[HSE06] vanadium on Se's site in free-standing monolayer 2H-WSe2: most stable charge with Fermi level in mid gap = 0.00 e, highest stable charge = 1 e, lowest stable charge = -1 e
[dielectric-dependent range-separated hybrid r²SCAN] Cu adatom on free-standing monolayer 2H-WS2 (remark: a charge is only barely stable): most stable charge with Fermi level in mid gap = 1 e, highest stable charge = 1 e, lowest stable charge = -1 e